crystal  space group  method  oxygen adsorption energy calculated with the RPBE functional [eV]
(015)-oriented Ta2Ru3 surface  Pnma, orthorhombic  RPBE  -1.99